Computed values

[HSE06] monoclinic Ga6AlInSb8 in Pm, close pair: minimum distance between the two aluminum atoms = 4.325 Å